Within r2SCAN+rVV10, the reaction Ge-Se + H2S → Ge-SH + H-Se of one molecule with one Ge-Se bond in amorphous GeSe₂ network (transition state for one 2.44 Å Ge–Se bond chosen for a low TS energy, attacked Ge bonded to 2 Se, leaving Se bonded to 2 Ge with a bond angle of 94°) (remark: a learned potential made the glass; the attacked bond doesn't fully break) is found to have a Bader charge on Ge at the site of attack of 0.75 e, a QTAIM charge of the leaving Se atom of -0.36 e, a net atomic charge of the molecule's S from Bader analysis of -0.33 e and a Bader charge on the transferred H atom of 0.15 e.